Simulation summary

rhombohedral YOF in R-3m, holes | r2SCAN + spin-orbit coupling | thermoelectric power at room temperature and a carrier density of 1e+18 cm⁻³: 727 uV/K | thermoelectric power at room temperature and a carrier density of 1e+19 cm⁻³: 529 uV/K | thermoelectric power at room temperature and a carrier density of 1e+20 cm⁻³: 331 uV/K | thermoelectric power at room temperature and a carrier density of 1e+21 cm⁻³: 136 uV/K
alpha-FSY in P4/nmm, at T = 600 K | r2SCAN | lattice thermal conductivity (κl) along [100]: 2.9 W/(m·K) | κL,b: 2.9 W/(m·K) | phonon thermal conductivity parallel to c: 2.3 W/(m·K)
As₂CaMg₂ in P-3m1 | r2SCAN | root mean square atomic displacement (Ca, ∥ c, 298 K): 0.097 angstrom | 298 K rms displacement ⟨u_⊥c²⟩^(1/2) of calcium atoms: 0.100 angstrom | root mean square atomic displacement (Mg, ∥ c, 298 K): 0.097 angstrom | 298 K rms displacement ⟨u_⊥c²⟩^(1/2) of magnesium atoms: 0.095 angstrom | root mean square atomic displacement (As, ∥ c, 298 K): 0.087 angstrom | 298 K rms displacement ⟨u_⊥c²⟩^(1/2) of arsenic atoms: 0.084 angstrom
calciotantite (CaO₁₁Ta₄) | r2SCAN | highest polar LO phonon frequency: 908 cm-1
SrCa2Se3 in P-3m1, at 600 K | r2SCAN+rVV10 | lattice heat conductivity: 4.3 W/(m·K) | isotopically pure lattice thermal conductivity: 4.4 W/(m·K) | κL at 100 nm grain size: 3.4 W/(m·K) | lattice thermal diffusivity αL: 2.9 mm²/s | isochoric heat capacity Cv: 1.50 MJ/(m³ K) | heat-capacity-weighted anharmonic linewidth (% of frequency): 2.1
Rb2CaCd2O4 in C2/m, at 300 K | r2SCAN | 50% thermal conductivity accumulation frequency at 100 nm grain size: 58 cm-1 | 90% thermal conductivity accumulation frequency at 100 nm grain size: 230 cm-1
Ba2Bi2O2S3 in C2/m | r2SCAN+rVV10 | u_rms(O) along a at 298 K: 0.106 angstrom | RMS atomic displacement (O, b axis, 298 K): 0.101 angstrom | root mean square atomic displacement (O, ∥ c, 298 K): 0.100 angstrom | u_rms(S) along a at 298 K: 0.111 angstrom | RMS atomic displacement (S, b axis, 298 K): 0.102 angstrom | root mean square atomic displacement (S, ∥ c, 298 K): 0.138 angstrom
AlCo₂SbTa₂ in I-42d | r2SCAN + spin-orbit coupling (remark: The undoped crystal's own electrons and holes change the coefficient by 10 μV/K or more up to 10¹⁹ per cm³ at 900 K, and the second set's often at heavier doping and lower temperature too. Those values hang on the gap, and on giving electrons and holes the same relaxation time. HSE06 gives these bands a gap of 1.31 eV) | intrinsic Seebeck coefficient at 600 K with DOS scattering: 77 uV/K | intrinsic Seebeck coefficient at 900 K with DOS scattering: -159 uV/K
Cr₂MgTe₄ in Fd-3m, at T = 600 K | r2SCAN+rVV10 | frequency ω at which the normalized cumulative κL reaches 50%: 38 cm-1 | frequency ω at which the normalized cumulative κL reaches 90%: 79 cm-1
BaP₃ in C2/m | HSE06 + spin-orbit coupling | intrinsic Seebeck coefficient at 600 K with DOS scattering: -906 uV/K | intrinsic Seebeck coefficient at 900 K with DOS scattering: -652 uV/K
ClCs₃O in Pnma | HSE06 | optical dielectric constant: 3.00 | index of refraction: 1.73 | birefringence: 0.021 | normal-incidence reflectance below the band gap: 0.072 | electronic polarisability: 15.9 Å³ per formula unit
boron subarsenide (AsB₆), at T = 600 K | r2SCAN | frequency ω at which the normalized cumulative κL reaches 50%: 126 cm-1 | frequency ω at which the normalized cumulative κL reaches 90%: 358 cm-1
cubic Na3Sb in Fm-3m, holes | HSE06 + spin-orbit coupling | (S²σ/τ)_max at room temperature: 9.2 ×10¹⁰ W/(m K² s) | (S²σ/τ)_max at T = 600 K: 32 ×10¹⁰ W/(m K² s) | (S²σ/τ)_max at T = 900 K: 58 ×10¹⁰ W/(m K² s)
Bi₄GeS₇ in Cm, holes | HSE06 + spin-orbit coupling | (S²σ/τ)_max at room temperature: 13 ×10¹⁰ W/(m K² s) | (S²σ/τ)_max at T = 600 K: 24 ×10¹⁰ W/(m K² s) | (S²σ/τ)_max at T = 900 K: 27 ×10¹⁰ W/(m K² s)
BaSrMgAs2 in Cmc21, at 300 K | r2SCAN+rVV10 | percentage ratio of third-order to harmonic forces under classical thermal sampling: 18 | percentage of the inverse lifetime of heat-carrying phonons due to four-phonon collisions: 5 | coherences' conductivity κC as a percentage of total lattice thermal conductivity: 4
Ag₃P₆Si₃Sn₂ in I-43m | r2SCAN | average frequency weighted by the Ag partial VDOS: 87 cm-1 | average frequency weighted by the Sn partial VDOS: 116 cm-1 | average frequency weighted by the Si partial VDOS: 347 cm-1 | average frequency weighted by the P partial VDOS: 295 cm-1